Simulation summary

DFT-r2SCAN predicts that V6InSn (Pm-3) has a K_0 of 113 GPa.

r2SCAN+rVV10 gives CaLaYPo4 (Cm) a V/N of 38 Å3/atom.

DFT-r2SCAN gives Cr3Ru13Si16 (R3) a theoretical density of 7.72 g cm⁻³, an energy relative to the most stable decomposition products of 17 meV atom⁻¹, a cohesion energy of 5.80 eV atom⁻¹ and a D(E_F) of 0.30 per eV per atom.

DFT-r2SCAN predicts that tantalum dinitride (TaN2) (Pcca) has a maximum on-site magnetic moment of 0.24 μB, a net magnetization of 0.00 T and a modulus of the electron spin polarization P(E_F) of 0.00 %.

DFT-r2SCAN predicts that In6O8(O2) (P21/c) has a V/N of 12 Å3/atom.

DFT-r2SCAN gives Sr3Cu2O4 (C2/m) an enthalpy of formation of -2.1 eV atom⁻¹.

r2SCAN+rVV10 gives ZrO(C2O4) (C2/c) a V/N of 14 Å3/atom.

DFT-r2SCAN predicts that the (01-16) surface of CaMg8Tc(CN2)10 (P-3m1) has a workfunction of 4.0 eV.